Q: What does HISS give for vacant O site in amorphous InGaZnO4 (3 K/ps quench) (model 3 (168 atoms/cell), Fermi level at E_C, reservoir ½O2) (remark: a learned potential made the glass; not checked against measurements)?
A: The formation energy at the most stable site (charge +2) is 2.96 eV and the formation energy at the most stable site (charge 0) is 2.73 eV.

Task: estimate the DFT-HSE06 result for O-vacancy defect in amorphous In2O3 (model 4 (180 atoms/cell), Fermi level at E_C, reservoir ½O2) (remark: a learned potential made the glass; not checked against measurements).
Answer: formation energy at the most stable site (charge +2) 1.05 eV